First-principles data

With r2SCAN, we obtain for GaBiSe2 (space group R-3m) (on the lattice of GaBiTe2) a calculated band gap of 0.29 eV.
Calculations on NiAs-type BaO (space group P63/mmc) (-1.6% biaxial strain in the (11-20) plane) with LDA yield a calculated band gap of 2.39 eV. Experimentally, unstrained BaO (rocksalt, Fm-3m) has a band gap of 4.0 eV.
Calculations on C4H6N2O4 (space group P-1) (at 3 GPa) with HSE06+D3(BJ) yield a calculated band gap of 4.50 eV.
With PBEsol, we obtain for Pb2GeMgTe4 (space group Cmmm) (at 6 GPa) a calculated band gap of 0.00 eV.
With PBEsol, we obtain for InScAl2N4 (space group I-4m2) a calculated band gap of 1.86 eV.
Calculations on TaRhAu (space group I4mm) ((001) in-plane biaxial strain of -3.6%) with PBEsol+DMFT yield a calculated band gap of 0.00 eV.
With r2SCAN, we obtain for Sc3Mn2IrSnGe2 (space group Amm2) (ε = +4.5% along [010], all other strain components zero) a calculated band gap of 0.00 eV.
With PBEsol, we obtain for Ti3V2N4 (space group C2/m) (at 8 GPa) a calculated band gap of 0.00 eV.